Computed values

Ta4AuC3 (P63/mmc), In substituting for Au, 16.7% In by HSE12s -> density of electronic states g(E) within roughly 0.4 eV on either side of the Fermi level 0.310 states/eV per atom
NiIn2GeO6 (R3) by DFT-HSE06 -> unit-cell edge length a 5.237 Å, c-axis lattice parameter 13.79 Å
Cr4Hf2Ge5 (Ibam), neutral Cr antisite on the Hf site, periodic cell with 44 atoms by DFT-PBEsol -> density of electronic states g(E) within roughly 0.4 eV on either side of the Fermi level 0.784 states/eV per atom, spin polarization P close to the Fermi level 1.59 %, M_tot per cell 5.555 Bohr magnetons, maximum atom-resolved spin moment 2.526 Bohr magnetons
CoCu4NiAl6 (P2/m) by DFT-r2SCAN -> mass per unit volume 5.975 g/cm^3, mean nearest-neighbour (NN) spacing 2.492 Å, unit-cell edge length a 6.477 Å, lattice parameter b 2.948 Å, c-axis lattice parameter 8.192 Å, conventional unit-cell parameter β 108.5 °
Ba2Pt6GeAs (R-3m), (11-20) surface, 10.0 Å film by MACE-MPA-0 (machine-learned potential) -> surface energy 0.86 J/m2
SiO2 (P212121), Si-site Pt (site 1 of 2), 12.5% Pt substitution by r2SCAN-L -> M_tot per cell 2 Bohr magnetons, maximum atom-resolved spin moment 0.873 Bohr magnetons
MoVSeTe3 (C2/m), atomically thin sheet, 4 layers thick by DFT (LDA) -> density of electronic states g(E) within roughly 0.2 eV on either side of the Fermi level 0.697 states/eV per atom
NaIBr3(001) surface (P-1), 16.1 Å thick by DFT-PBEsol -> computed E_g (direct) 1.720 eV
Mn3Sn (P63/mmc) by DFT-PBEsol -> unit-cell edge length a 5.366 Å, c-axis lattice parameter 4.247 Å, mass per unit volume 8.891 g/cm^3, mean nearest-neighbour (NN) spacing 2.492 Å, minimum nearest-neighbour distance 2.427 Å
ZnGeSbAs (I212121) by r2SCANh -> V/N 25.2 Å^3/atom
Sr4Rh2Au2CN (I4/mmm) by SCAN -> density of electronic states g(E) within roughly 0.4 eV on either side of the Fermi level 0.297 states/eV per atom
Ge6SiC (R3m), neutral Si vacancy, periodic cell with 32 atoms by DFT-r2SCAN (remark: doubtful: the result may have an error that comes from the set-up or the analysis) -> average outward displacement of the defect's nearest neighbors 0.277 Å
D0c Pt3Al, Al-site Cu, on 1 of 8 sublattice sites by DFT-PBEsol -> energy of substitution 2.82 eV
Co2Pd (P-62m) by DFT-HSE06 (remark: doubtful: the cells may be in different spin or electronic states, so their differences needn't come from the stated change) -> net magnetization 1.41 μB/atom
RhPdGa (I4mm) by PET-OMAD-S (machine-learned potential) -> C44 87.21 GPa, Poisson's ratio (Voigt–Reuss–Hill average) 0.347, longitudinal wave speed c_L in a polycrystal 4.967 km s⁻¹, shear sound speed (polycrystalline) 2.403 km s⁻¹, Debye temperature from elastic wave velocities 334.8 K
BiAs3Se6 (P21/m), (010) surface, 7.7 Å film by DFT (LDA) -> CBM depth below vacuum 4.85 eV